Neutral Te_S in a sheet of MoSTe (36-atom cell, chemical potentials of the pure elements) was studied in DFT-PBEsol (remark: doubtful: it includes the strain energy of another functional's geometry), where its formation energy equals 0.64 eV. Neutral Mo_W in trigonal MoWS3Te [P3m1, no. 156] (24-atom cell, chemical potentials of the pure elements) was studied in r2SCAN+D3(BJ), where its formation energy equals -0.26 eV.